Computed values

| Compound | Space group | Method | Result |
|---|---|---|---|
| KCr<sub>2</sub>F<sub>6</sub> | #119 | r2SCAN+U | formation energy per atom -2.96 eV/atom |
| CsSn<sub>2</sub>Cl<sub>5</sub> | #140 | r2SCAN+rVV10 | density ρ 3.79 g cm⁻³; energy relative to competing phases -12 meV atom⁻¹; energy of cohesion 3.33 eV/atom |